First-principles data

Crystal; Case; Method; Remark; Result
one fluorine atom introduced into the amorphous Ta50N32O18 structure; in one cell, at the most stable site, with nearby atoms Ta 2.09, Ta 2.12, Ta 2.23, O 2.40 Å away; r2SCAN; a learned potential made the glass; "F vibrational frequency (frozen host, lowest of three modes) 259 cm⁻¹; ν2 of F (fixed host, ν1 ≤ ν2 ≤ ν3) 379 cm⁻¹; ω_max of the three F vibrational modes in the frozen-host approximation 533 cm⁻¹"
F(ads) on the Pd (111) facet; F at 1.7 at./nm², strongest binding site; rev-vdW-DF2; -; "F vibrational frequency (lowest of three modes, frozen lattice) 93 cm⁻¹; ν_mid(F) (middle of 3 modes, fixed host) 111 cm⁻¹; F vib. freq. (fixed host, max. of 3 modes) 288 cm⁻¹"
transition-state structure for F diffusing into the Rh(111) slab; the most weakly bound atom of an adsorbed layer of 5.3 F atoms/nm² (3 per cell), with the others left on the surface, between its most stable site on the surface and that 2.15 to 4.3 Å deep; rev-vdW-DF2; -; "lower transverse-mode frequency of fluorine in the rigid-lattice approximation 353 cm⁻¹; larger of the two fluorine normal-mode frequencies transverse to the reaction path with the host immobilized 453 cm⁻¹"
transition-state structure for F diffusing into the Ir(111) slab; 1.7 F nm⁻², linking the most stable surface site with the most stable site at a depth of 2.15–4.3 Å; rev-vdW-DF2; the saddle leads to a state with a displaced host atom; "lower transverse-mode frequency of fluorine in the rigid-lattice approximation 389 cm⁻¹; larger of the two fluorine normal-mode frequencies transverse to the reaction path with the host immobilized 453 cm⁻¹"